Simulation summary

r2SCAN+rVV10 run on K2ZnBr4 [P21, monoclinic] finished: theoretical electronic band gap = 4.34 eV
anisotropic Eliashberg theory in r2SCAN run on CoBe2Si [I4/mmm] finished: anisotropic Migdal–Eliashberg critical temperature T_c calculated with r²SCAN = 10.7 K
r2SCAN+rVV10 run on Hg2Mo3Te3 [Cmcm] finished: density = 8.21 g/cc, cohesive energy of the solid = 3.54 eV atom⁻¹, electronic density of states at the Fermi level N(E_F) = 0.311 per eV per atom
DFT (r2SCAN) run on AgS [R3m, rhombohedral] finished: average volume per atom = 24.7 A^3/atom
DFT (r2SCAN) run on NaCdF3 [R3c, rhombohedral] finished: density = 4.50 g/cc, ΔE vs. competing phases = 20 meV/atom, cohesive energy of the solid = 3.61 eV atom⁻¹
r2SCAN+U run on LiFeTi2O6 [R3, rhombohedral] finished: average volume per atom = 10.1 A^3/atom
DFT (r2SCAN) run on NaLuGeO4 [Pnma] finished: static k value = 8.3
a calculation of effective masses (r2SCAN on HSE06's structure, without spin-orbit coupling) run on spinel ZnGa2O4 [Fd-3m] finished: m_h* along the lightest direction = 2.07 m_e, maximum eigenvalue of the hole effective-mass tensor = 2.07 m_e, vertical energy spacing from the valence band edge to the next band below = 0.37 eV, smallest vertical gap to the next band up among states near the conduction band edge = 3.54 eV, closest approach in energy of the top valence band to the next lower band around the VBM = 0.00 eV, energy separation between the CBM and the opposite-spin conduction band edge = 0.00 eV
r2SCAN+rVV10 with independent particles and HSE06's gap run on BSeF [Amm2, orthorhombic] finished: ε_∞ (IPA) = 3.81, variation of the optical absorption onset with polarisation = 2.03 eV, photovoltaic efficiency limit for an absorber thickness of 500 nm = 1.5 %, abs. coeff. (589 nm) = 0.00 per μm
DFT (PBEsol) run on TbTl [Cmcm, orthorhombic] finished: mean linear thermal expansion coefficient at 300 K (full QHA, PBEsol) = 13.7 ×10⁻⁶ K⁻¹, PBEsol thermal expansion mode cancellation ratio −α_neg/α_pos at 300 K = 0.0 %, PBEsol thermal expansion mismatch with 21 × 10⁻⁶/K (average linear coefficient at 300 K) = 8.2 ×10⁻⁶ K⁻¹
DFT (r2SCAN) run on LuFe2Ge2 [I4/mmm, tetragonal] finished: maximum local magnetic moment = 2.74 μ_B, saturation magnetisation μ_0M_s = 0.76 T, modulus of the electron spin polarization P(E_F) = 4 %, energy change from FM to the most stable non-FM ordering = 38 meV per magnetic atom
r2SCAN+rVV10 with independent particles and HSE06's gap, where absorption reaches 1 per μm run on ordered Sr0.5Ca0.5TiO3 [Pmc21, orthorhombic], gap: HSE06, wavelength: 589, thickness: 500 (remark: by direct transitions alone, 0.22 eV above the indirect gap) finished: photon energy at α = 1 × 10⁴ cm⁻¹ = 4.09 eV
DFT (r2SCAN) run on RbAuH2 [P63/mmc] finished: ΔE vs. competing phases = 40 meV/atom
hybrid DFT (HSE06) run on K4AgGaS4 [I222, orthorhombic] finished: theoretical minimum direct energy gap = 3.25 eV
a learned potential, which relaxed it where DFT didn't run on Ti2Ge2SbTe [P4mm, tetragonal] finished: MLIP equilibrium volume V_0 = 18.78 A^3/atom, formation energy ΔE_f predicted by a machine-learned interatomic potential (MLIP) for its own relaxed structure = -0.528 eV atom⁻¹, MLIP hull distance at the MLIP-optimized geometry = 6 meV/atom
r2SCAN+rVV10 run on RbB2F7 [P1, triclinic] finished: E_form = -3.17 eV atom⁻¹
r2SCAN+rVV10 run on ordered Hg0.75Cd0.25 [P63/mmc, hexagonal] finished: magnetic moment per atom = 0.00 μB/atom
r2SCAN+rVV10, from the Fermi surface run on Zr7P6Te2 [P-3m1] finished: average unscreened plasma frequency = 3.57 eV
optB86b-vdW run on RhSeBr [P63mc, hexagonal] finished: density = 6.47 g/cc, ΔE vs. competing phases = 5 meV/atom
r2SCAN+rVV10 run on CsCaBr3 [Pnma, orthorhombic] finished: magnetic moment per atom = 0.00 μB/atom
DFT (r2SCAN) run on HfGe [Cmcm, orthorhombic] finished: E_form = -0.66 eV atom⁻¹
DFT (r2SCAN) run on ZrCo3B2 [P6/mmm, hexagonal] finished: √⟨v_F²⟩ = 3.93 10⁵ m/s, ω_p↑² − ω_p↓² (↑ majority spin, ↓ minority spin) = 0.0 eV²
DFT (r2SCAN) run on SrMgIn [Pnma, orthorhombic] finished: E_form = -0.42 eV atom⁻¹
DFT (r2SCAN) run on Mg2Pt [Pnma, orthorhombic] finished: average volume per atom = 17.4 A^3/atom